DFT results

LiCuAgTeS3I in P1
functional: DFT-PBE
mean bond length at the Ag site for 4-fold coordination: 2.666 Å

NaAgGeS3 in P21
functional: DFT-r2SCAN
mean bond length at the Ag site for 4-fold coordination: 2.560 Å
mean bond length at the Na site for 4-fold coordination: 2.774 Å